First-principles data

the reaction Ir(CH2CHCHCH2)(Cp)* + O* → Ir(Cp)* + CH2CHCHCH2O* on Ir(211) precovered with 7.7 O per nm², 1.82 nm² cell
functional: rev-vdW-DF2
remark: the barrier may be too high, as the path starts above the reactants' lowest state; the barrier may be too low, as DFT didn't follow the whole path; DFT didn't follow the whole path
Ir-C bond length in the transition state (breaking bond): 2.35 Å
forming C-O bond distance at the TS: 1.97 Å
magnitude of the imaginary vibrational wavenumber at the saddle point, slab kept rigid: 320 cm^-1
transition-state net Bader charge of the adsorbate: 0.08 e
zero-point energy correction to the forward activation energy: -0.05 eV

dissociation of adsorbed IrCl(CO)3 into adsorbed IrCl(CO)2 and CO on the Al/Ir-terminated IrAl(110) surface bearing 2.0 CH3CH(CH2)CH3 per nm², 1.02 nm² surface supercell
functional: rev-vdW-DF2
remark: further bonds break past the saddle
Ir-C bond length in the transition state (breaking bond): 2.55 Å
magnitude of the imaginary vibrational wavenumber at the saddle point, slab kept rigid: 100 cm^-1
transition-state net Bader charge of the adsorbate: -1.44 e
zero-point energy correction to the forward activation energy: -0.02 eV